Calculated properties

LiSr3PtO6 (space group R-3c); DFT (r2SCAN); free-carrier plasma frequency 1.02 eV; Fermi velocity v_F (rms) 1.04 ×10⁵ m/s; electrical resistivity times electron MFP 54.5 ×10⁻¹⁶ Ω m²; min. plasma freq. 0.87 eV; maximum plasma frequency 1.27 eV; product of bulk resistivity and mean free path (ρ_0λ) along the optimal axis 40.3 ×10⁻¹⁶ Ω m²
Sr2Au4Zn3In (space group P-4m2, no. 115); DFT (r2SCAN); free-carrier plasma frequency 4.94 eV; Fermi velocity v_F (rms) 7.28 ×10⁵ m/s; electrical resistivity times electron MFP 15.3 ×10⁻¹⁶ Ω m²; min. plasma freq. 3.75 eV; maximum plasma frequency 5.44 eV; product of bulk resistivity and mean free path (ρ_0λ) along the optimal axis 12.5 ×10⁻¹⁶ Ω m²
ZrPd12Cu6 (space group R-3, no. 148); DFT (r2SCAN); free-carrier plasma frequency 3.31 eV; Fermi velocity v_F (rms) 3.94 ×10⁵ m/s; electrical resistivity times electron MFP 20.8 ×10⁻¹⁶ Ω m²; min. plasma freq. 2.74 eV; maximum plasma frequency 4.23 eV; product of bulk resistivity and mean free path (ρ_0λ) along the optimal axis 13.3 ×10⁻¹⁶ Ω m²
TlCrSeO6 (space group P312, no. 149); DFT (r2SCAN); free-carrier plasma frequency 0.31 eV; Fermi velocity v_F (rms) 1.35 ×10⁵ m/s; electrical resistivity times electron MFP 889 ×10⁻¹⁶ Ω m²; min. plasma freq. 0.30 eV; maximum plasma frequency 0.33 eV; product of bulk resistivity and mean free path (ρ_0λ) along the optimal axis 864 ×10⁻¹⁶ Ω m²
Sc2Ru2In (space group Immm); DFT (r2SCAN); free-carrier plasma frequency 3.88 eV; Fermi velocity v_F (rms) 4.78 ×10⁵ m/s; electrical resistivity times electron MFP 16.6 ×10⁻¹⁶ Ω m²; min. plasma freq. 3.47 eV; maximum plasma frequency 4.16 eV; product of bulk resistivity and mean free path (ρ_0λ) along the optimal axis 15.2 ×10⁻¹⁶ Ω m²
Ti2Ni9Cu (space group P4/mmm, no. 123); DFT (r2SCAN); free-carrier plasma frequency 3.02 eV; Fermi velocity v_F (rms) 2.52 ×10⁵ m/s; electrical resistivity times electron MFP 15.8 ×10⁻¹⁶ Ω m²; min. plasma freq. 2.08 eV; maximum plasma frequency 3.40 eV; product of bulk resistivity and mean free path (ρ_0λ) along the optimal axis 12.2 ×10⁻¹⁶ Ω m²
ScRu5Al4 (space group P4/mmm); DFT (r2SCAN); free-carrier plasma frequency 6.22 eV; Fermi velocity v_F (rms) 4.79 ×10⁵ m/s; electrical resistivity times electron MFP 7.31 ×10⁻¹⁶ Ω m²; min. plasma freq. 4.99 eV; maximum plasma frequency 6.75 eV; product of bulk resistivity and mean free path (ρ_0λ) along the optimal axis 6.06 ×10⁻¹⁶ Ω m²
La2Cu6P3 (space group P-62m, no. 189); DFT (r2SCAN); free-carrier plasma frequency 3.22 eV; Fermi velocity v_F (rms) 3.79 ×10⁵ m/s; electrical resistivity times electron MFP 19.4 ×10⁻¹⁶ Ω m²; min. plasma freq. 3.04 eV; maximum plasma frequency 3.55 eV; product of bulk resistivity and mean free path (ρ_0λ) along the optimal axis 15.0 ×10⁻¹⁶ Ω m²